Computed values

Formula	Case	Theory	Result
polar orthorhombic (Pca21) ZrO2 with Sr on 3.12% of the cation sites and compensating vacancies on 1.56% of the O sites	clamped to the polar phase's (001) plane at +1% biaxial strain, in its own lowest orientation, one quasi-random Zr31SrO63 cell	r2SCAN+rVV10	effective coordination number of Sr 6.3; mean bond length of Sr 2.448 Å; effective coordination number of Zr 6.6; mean bond length of Zr 2.146 Å; effective coordination number of O 3.3; mean bond length of O 2.147 Å
P21/c monoclinic phase of Hf₀.₅Zr₀.₅O₂ with Sr dopants at 3.12% of cation sites and charge-neutralizing O vacancies at 1.56% of sites	epitaxially strained to the (001) plane of the polar phase at 0% biaxial strain, in its own lowest-energy orientation, single Zr₁₆Hf₁₅SrO₆₃ SQS	r2SCAN+rVV10	effective coordination number of Sr 5.7; mean bond length of Sr 2.398 Å; effective coordination number of Hf 6.6; mean bond length of Hf 2.123 Å; effective coordination number of Zr 6.6; mean bond length of Zr 2.137 Å
monoclinic (P21/c) HfO2 with Sr on 3.12% of the cation sites and compensating vacancies on 1.56% of the O sites	clamped to the polar phase's (001) plane at 0% biaxial strain, in its own lowest orientation, one quasi-random Hf31SrO63 cell	r2SCAN+rVV10	effective coordination number of Sr 5.6; mean bond length of Sr 2.391 Å; effective coordination number of Hf 6.6; mean bond length of Hf 2.122 Å; effective coordination number of O 3.4; mean bond length of O 2.124 Å